compound & symmetry & method & computed direct gap E$_{g}$,dir [eV] \\
\hline
ZrSiC$_{2}$ & P3m1 & HSE06@PBE & 1.052 \\